Computed values

[HSE06 hybrid DFT] wurtzite GaN [P63mc], Sn on Ga's site next to interstitial F, charge +1, spin 1/2, about C1 symmetry: integrated spin density summed over all F sites = 0.06 electrons, integrated spin density summed over all Ga sites = -0.01 electrons, integrated spin density summed over all N sites = 0.95 electrons, integrated spin density summed over all Sn sites = 0.00 electrons